Computed values

crystal, system, functional, remark, electronic free energy F_el referenced to AbA BcB stacking at a sheet electron density of 3×10¹³ cm⁻² [meV per unit cell]
parallel-aligned MoSe2 bilayer with the top layer shifted halfway from AbA BcB to AbA CaC stacking, "stacking written from the bottom layer up, anion sites capitalized, field-effect doping with two symmetric gates, 300 K electronic temperature, no relaxation upon doping", LDA, not checked against measurements, 20.33